Calculated properties

## non-crystalline HfO2 bearing 6.7 surface OH groups per nm², reaction O-H* + HfCp(NMe2)3 → O-Hf(C5H5)(NMe2)2* + HNMe2 (first ligand exchange), 1.19 nm² cell
r2SCAN+rVV10 results
remark: this method missed its lab check on barriers; no saddle was found; one patch of a glass that a learned potential made; the barrier from the intact adsorbed state is unknown
energy barrier from the path's initial state: 0.00 eV
overall barrier height including desorption, max(E_j − E_i) over all states i and later states j: 0.69 eV

## oxygen-vacancy–hydrogen complex near the interface of a-Al2O3-capped β-Ga2O3(-201), 3.3 Å into the β-Ga2O3 from interface 1
TASK results
remark: one site in one model; a metastable level in HSE06; the passivant doesn't stay bonded at the defect; the same calculation in HSE06 missed its lab check
ε(+3/+2) − E_VBM(β-Ga2O3): 2.34 eV
ε(+2/+1) − E_VBM(β-Ga2O3): 0.17 eV

## gas-phase dissociative ionization e⁻ + Zr(NMe2)2(OH)2 → Zr(NMe2)(OH)2 + NMe2⁺ (rearranged) + 2 e⁻
PBE0-D3(BJ)//ωB97X-D3(BJ) results
remark: not checked against measurements
minimum energy thermochemically required for the reaction at 0 K: 9.41 eV

## Si32C16O48H32 supercell representing OSG (SiCOH) with one CH2 bridge per three oxygen bridges, one HF molecule, at one cell's bottleneck, in a ring of 8 Si, 2 C and 6 O atoms, centred 2.17 Å from the nearest atom of the undisturbed glass, closest contact H to O 1.57 Å
transition-state theory on r2SCAN+rVV10 results
remark: not checked against measurements; the glass is a bond-switching model; uncertain by an order of magnitude or more; a real film may be far more permeable
log10 of that cell's dilute-gas permeability in mol/(m s Pa) at 200 °C: -15.5
log10 of that cell's dilute-gas permeability in mol/(m s Pa) at 400 °C: -15.4